{"formula": "Nb₃P", "sg": "P4₂/n", "xc": "rev-vdW-DF2", "minimum Nb-Nb distance [Å]": 2.614, "minimum Nb-P distance [Å]": 2.548}
{"formula": "the Σ13 (510)[001] symmetric tilt grain boundary in bcc Nb", "xc": "r²SCAN", "minimum Nb-Nb distance [Å]": 2.61}
{"formula": "Nb₆Zn₇", "sg": "R3̄m", "xc": "rev-vdW-DF2", "minimum Nb-Nb distance [Å]": 2.434, "minimum Nb-Zn distance [Å]": 2.830, "minimum Zn-Zn distance [Å]": 2.488}
{"formula": "Nb4N5", "sg": "I4/m", "xc": "rev-vdW-DF2", "minimum Nb-Nb distance [Å]": 2.946, "minimum N-N distance [Å]": 2.953, "minimum N-Nb distance [Å]": 2.083}
{"formula": "NbO", "sg": "Pm-3m", "xc": "rev-vdW-DF2", "remark": "has imaginary modes", "minimum Nb-Nb distance [Å]": 2.982, "minimum Nb-O distance [Å]": 2.109, "minimum O-O distance [Å]": 2.982}